Ni2 Sc2 Zr3 (space group C2/m) by PET-OMat-S (machine-learned potential) => bulk elastic modulus 86 GPa
S2 Se1 Te1 Zn4 (space group Pmm2) by DFT-r2SCAN => a 4.000 angstrom, lattice parameter b 7.995 angstrom, c lattice constant 5.608 angstrom
Br4 Cl3 I1 (space group Imm2) by r2SCAN+D3(BJ) => theoretical density 3.735 g cm⁻³, average nearest-neighbor distance 2.445 angstrom, a 6.617 angstrom, lattice parameter b 15.89 angstrom, c lattice constant 4.675 angstrom, Cl–neighbour distance averaged over the 2 closest atoms 2.470 angstrom
H6 Li1 Mn1 Rb1 Tl1 (space group P3m1) by DFT-HSE06 => volume 14 Å³/atom